Calculated properties

1. AlB6N4P3 [R3m]: vdW-DF-cx (remark: doubtful: it includes the strain energy of another functional's geometry) formation energy -0.5 eV/atom